DFT results

MACE-MPA-0 (machine-learned potential) predicts that MnFePtNi (space group Cmmm) (remark: without LO-TO splitting) has an ω_max(Γ) of 237 cm-1. DFT-PBE gives YLuO3 (space group R32) (remark: without LO-TO splitting) an ω_max(Γ) of 576 cm-1.